* Si3GeSn2 [P3m1]: PBEsol mean atomic volume 25.0 Å^3/atom
* PbKCsO3 [P21/m, no. 11]: PBEsol mean atomic volume 20.3 Å^3/atom